With r²SCAN, we obtain for Al4As3Sb (P3m1) (remark: without LO-TO splitting) a highest-frequency Γ mode without LO–TO splitting of 381 cm⁻¹.